Bi4MgO8 in P1 was studied in r2SCAN shifted to the HSE06 gap, where its calculated absorption onset relative to the band gap equals 0.06 eV, its direct absorption onset at α = 10 μm⁻¹ equals 2.51 eV, its direct absorption coefficient at 589 nm equals 0.00 per μm and its ideal solar cell efficiency for a 0.5 μm thick absorber with direct absorption only equals 18.6 %. Within r2SCAN+rVV10 shifted to the HSE06 gap, RbTlCdO2 in C2/m is found to have a calculated absorption onset relative to the band gap of 0.25 eV, a direct absorption onset at α = 10 μm⁻¹ of 3.38 eV, a direct absorption coefficient at 589 nm of 0.00 per μm and an ideal solar cell efficiency for a 0.5 μm thick absorber with direct absorption only of 13.3 %. Within r2SCAN+rVV10 shifted to the HSE06 gap, LiMnP2S6 in C2/c is found to have a calculated absorption onset relative to the band gap of 0.07 eV, a direct absorption onset at α = 10 μm⁻¹ of 2.41 eV, a direct absorption coefficient at 589 nm of 3.8 per μm and an ideal solar cell efficiency for a 0.5 μm thick absorber with direct absorption only of 19.4 %. Within r2SCAN+rVV10 shifted to the HSE06 gap, K2HgGeCl6 in R3 is found to have a calculated absorption onset relative to the band gap of 0.80 eV, a direct absorption onset at α = 10 μm⁻¹ of 2.61 eV, a direct absorption coefficient at 589 nm of 0.00 per μm and an ideal solar cell efficiency for a 0.5 μm thick absorber with direct absorption only of 6.7 %. La3YbCu2O8 in P4mm was studied in r2SCAN shifted to the HSE06 gap, where its calculated absorption onset relative to the band gap equals 0.84 eV, its direct absorption onset at α = 10 μm⁻¹ equals 3.22 eV, its direct absorption coefficient at 589 nm equals 0.00 per μm and its ideal solar cell efficiency for a 0.5 μm thick absorber with direct absorption only equals 4.7 %. Within r2SCAN shifted to the HSE06 gap, LiZrSbS4 in Imma is found to have a calculated absorption onset relative to the band gap of 0.73 eV, a direct absorption onset at α = 10 μm⁻¹ of 1.95 eV, a direct absorption coefficient at 589 nm of 22 per μm and an ideal solar cell efficiency for a 0.5 μm thick absorber with direct absorption only of 15.3 %. Cs2KAu3Bi2 in R-3m was studied in r2SCAN+rVV10 shifted to the HSE06 gap, where its calculated absorption onset relative to the band gap equals 0.36 eV, its direct absorption onset at α = 10 μm⁻¹ equals 1.91 eV, its direct absorption coefficient at 589 nm equals 21 per μm and its ideal solar cell efficiency for a 0.5 μm thick absorber with direct absorption only equals 19.7 %. Bi2OS2 in Cmc21 was studied in r2SCAN shifted to the HSE06 gap, where its calculated absorption onset relative to the band gap equals 0.32 eV, its direct absorption onset at α = 10 μm⁻¹ equals 2.77 eV, its direct absorption coefficient at 589 nm equals 0.00 per μm and its ideal solar cell efficiency for a 0.5 μm thick absorber with direct absorption only equals 12.7 %. LaSi2P6 in Cmc21 was studied in r2SCAN shifted to the HSE06 gap, where its calculated absorption onset relative to the band gap equals 0.10 eV, its direct absorption onset at α = 10 μm⁻¹ equals 2.44 eV, its direct absorption coefficient at 589 nm equals 3.9 per μm and its ideal solar cell efficiency for a 0.5 μm thick absorber with direct absorption only equals 26.1 %. AgMn2InS4 in I-42m was studied in r2SCAN shifted to the HSE06 gap, where its calculated absorption onset relative to the band gap equals 0.07 eV, its direct absorption onset at α = 10 μm⁻¹ equals 3.40 eV, its direct absorption coefficient at 589 nm equals 0.00 per μm and its ideal solar cell efficiency for a 0.5 μm thick absorber with direct absorption only equals 8.4 %. Within r2SCAN shifted to the HSE06 gap, Li4CrVTe2O12 in P1 is found to have a calculated absorption onset relative to the band gap of 0.18 eV, a direct absorption onset at α = 10 μm⁻¹ of 2.34 eV, a direct absorption coefficient at 589 nm of 1.2 per μm and an ideal solar cell efficiency for a 0.5 μm thick absorber with direct absorption only of 18.1 %. IOCl in P21/c was studied in r2SCAN+rVV10 shifted to the HSE06 gap, where its calculated absorption onset relative to the band gap equals 0.37 eV, its direct absorption onset at α = 10 μm⁻¹ equals 3.28 eV, its direct absorption coefficient at 589 nm equals 0.00 per μm and its ideal solar cell efficiency for a 0.5 μm thick absorber with direct absorption only equals 5.2 %. Within r2SCAN shifted to the HSE06 gap, AuScOSe in P2221 is found to have a calculated absorption onset relative to the band gap of 0.27 eV, a direct absorption onset at α = 10 μm⁻¹ of 2.83 eV, a direct absorption coefficient at 589 nm of 0.00 per μm and an ideal solar cell efficiency for a 0.5 μm thick absorber with direct absorption only of 13.2 %. Sr8Sb5Br in I-4 was studied in r2SCAN+rVV10 shifted to the HSE06 gap, where its calculated absorption onset relative to the band gap equals 0.24 eV, its direct absorption onset at α = 10 μm⁻¹ equals 2.17 eV, its direct absorption coefficient at 589 nm equals 6.8 per μm and its ideal solar cell efficiency for a 0.5 μm thick absorber with direct absorption only equals 23.9 %. Cs3RbAu2P2 in Pm was studied in r2SCAN+rVV10 shifted to the HSE06 gap, where its calculated absorption onset relative to the band gap equals 0.25 eV, its direct absorption onset at α = 10 μm⁻¹ equals 2.14 eV, its direct absorption coefficient at 589 nm equals 8.6 per μm and its ideal solar cell efficiency for a 0.5 μm thick absorber with direct absorption only equals 25.0 %. Cs2VI4Br2 in P-1 was studied in r2SCAN+U+rVV10 shifted to the HSE06 gap, where its calculated absorption onset relative to the band gap equals 0.10 eV, its direct absorption onset at α = 10 μm⁻¹ equals 1.38 eV, its direct absorption coefficient at 589 nm equals 7.8 per μm and its ideal solar cell efficiency for a 0.5 μm thick absorber with direct absorption only equals 29.2 %. PdRhF6 in P21/c was studied in r2SCAN shifted to the HSE06 gap, where its calculated absorption onset relative to the band gap equals 0.01 eV, its direct absorption onset at α = 10 μm⁻¹ equals 1.74 eV, its direct absorption coefficient at 589 nm equals 37 per μm and its ideal solar cell efficiency for a 0.5 μm thick absorber with direct absorption only equals 28.9 %. K3OsO4(OH)2 in P21/m was studied in r2SCAN shifted to the HSE06 gap, where its calculated absorption onset relative to the band gap equals 0.06 eV, its direct absorption onset at α = 10 μm⁻¹ equals 4.18 eV, its direct absorption coefficient at 589 nm equals 0.00 per μm and its ideal solar cell efficiency for a 0.5 μm thick absorber with direct absorption only equals 8.1 %. Within r2SCAN+rVV10 shifted to the HSE06 gap, Cu2MgSnTe4 in Pmn21 is found to have a calculated absorption onset relative to the band gap of 0.10 eV, a direct absorption onset at α = 10 μm⁻¹ of 1.65 eV, a direct absorption coefficient at 589 nm of 17 per μm and an ideal solar cell efficiency for a 0.5 μm thick absorber with direct absorption only of 28.5 %. CeAmZr2O7 in Imma was studied in r2SCAN+U shifted to the HSE06 gap, where its calculated absorption onset relative to the band gap equals 0.03 eV, its direct absorption onset at α = 10 μm⁻¹ equals 2.61 eV, its direct absorption coefficient at 589 nm equals 0.00 per μm and its ideal solar cell efficiency for a 0.5 μm thick absorber with direct absorption only equals 7.9 %. Within r2SCAN+rVV10 shifted to the HSE06 gap, Tl2PaNp2Se6 in C2/m is found to have a calculated absorption onset relative to the band gap of 0.13 eV, a direct absorption onset at α = 10 μm⁻¹ of 2.75 eV, a direct absorption coefficient at 589 nm of 3.0 per μm and an ideal solar cell efficiency for a 0.5 μm thick absorber with direct absorption only of 18.3 %. Within r2SCAN+rVV10 shifted to the HSE06 gap, KCu2VBr8 in P-1 is found to have a calculated absorption onset relative to the band gap of 0.07 eV, a direct absorption onset at α = 10 μm⁻¹ of 0.74 eV, a direct absorption coefficient at 589 nm of 14 per μm and an ideal solar cell efficiency for a 0.5 μm thick absorber with direct absorption only of 16.7 %. Hg2BeTe3 in Cmc21 was studied in r2SCAN+rVV10 shifted to the HSE06 gap, where its calculated absorption onset relative to the band gap equals 0.11 eV, its direct absorption onset at α = 10 μm⁻¹ equals 2.34 eV, its direct absorption coefficient at 589 nm equals 5.6 per μm and its ideal solar cell efficiency for a 0.5 μm thick absorber with direct absorption only equals 29.6 %. TlCaCo2Br8 in P-1 was studied in r2SCAN+U+rVV10 shifted to the HSE06 gap, where its calculated absorption onset relative to the band gap equals 0.01 eV, its direct absorption onset at α = 10 μm⁻¹ equals 0.91 eV, its direct absorption coefficient at 589 nm equals 9.2 per μm and its ideal solar cell efficiency for a 0.5 μm thick absorber with direct absorption only equals 22.9 %.